1. FeZn₂Al₆ in P6̄2m, no. 189, neutral Zn antisite on the Al site (13-fold site), 27-atom host supercell, chemical potentials taken from the elemental phases: hybrid DFT (HSE06) (remark: doubtful: it includes the strain energy of another functional's geometry) E_form 0.2 eV
2. Mg₂TaN₃ in C2/m, no. 12, (010) surface, 13.9-Å-thick slab: DFT-PBEsol E_surf 3.2 J/m^2
3. Ga₅AlN₅As in Cm, no. 8, neutral As antisite on the Ga site (site 5 of 5), cell size N_atoms = 36: OFR2 density of states within about 0.4 eV of the Fermi energy 0.048 states/eV per atom
4. Y₃C₂ in R3̄m, no. 166, (112̄0) surface, 5.4-Å-thick slab: DFT (r2SCAN) workfunction 2.9 eV
5. silver indium selenide in P3m1, no. 156, (112̄0) surface, 4.3-Å-thick slab: DFT-PBEsol ionisation energy 5.7 eV
6. Sc₈RuCu₂ in C2/m, no. 12: r²SCAN+SOC V/N 20 Å3/atom
7. VPtSSe₃ in Cm, no. 8: HSE06+D3(BJ) maximum atom-resolved spin moment 1.321 Bohr magnetons
8. CoNiPt₂Se₈ in P1, no. 1: rVV10 V/N 20 Å3/atom
9. SrIrSi in P2₁3, no. 198: PET-MAD-S 1.6 (machine-learned potential) lowest optical phonon frequency at Γ (imaginary shown as negative) 68.39 1/cm
10. NbNi₃ in R3̄m, no. 166, (0001) surface, 19.2-Å-thick slab: HSE12 density of states within about 0.2 eV of the Fermi energy 0.235 states/eV per atom
11. HfNb₂Ga₂ in P4/mbm, no. 127: DFT (r2SCAN) E_f -0.5 eV per atom
12. AgAuSn in F4̄3m, no. 216, neutral Sn vacancy, 24-atom host supercell, chemical potentials taken from the elemental phases: hybrid DFT (HSE06) (remark: doubtful: it includes the strain energy of another functional's geometry) E_form 1.9 eV